Formula, Space group, System, Functional, Result
Ag2SeSiTe2 (010), #36, 11.1 Å thick layer, PBEsol, electron affinity 4.45 eV
quartz-type GeO2 (10-11), -, 10.3 Å thick layer, r2SCAN+D3(BJ), ionization potential 7.83 eV
Fe2NiP, #1, "molybdenum replacing iron (Mo_Fe) (next to 7 Fe, 3 Ni and 4 P), 1 of 16 replaced", r²SCAN, density of states within about 0.4 eV of the Fermi level 0.609 states/eV per atom; spin polarisation near the Fermi level -43.99 %; net spin moment of the cell 36.88 μB; largest spin moment on one atom 2.794 μB
Mo3Rh5, #38, "tungsten replacing molybdenum (W_Mo) (site 3 of 3), 1 of 12 replaced", r2SCAN+rVV10, substitution energy 0.05 eV